DFT results

According to B3LYP-D4/C-PCM with no outer waters, [Ta(C3H2O4)(C3H3O4)(OH)3]⁻(aq) (distorted octahedral, singlet, ligand bound by 3 carboxyl O, protonated at carboxyl O; ligand, in any protonation state: malonate) has a shortest Ta–O bond distance to the ligand's carboxyl O of 2.048 Å, a d_max(Ta–O_carboxyl) of 2.186 Å, a shortest distance from Ta to a coordinated hydroxide oxygen of 1.913 Å and a largest Ta–O(hydroxido) bond distance of 1.918 Å.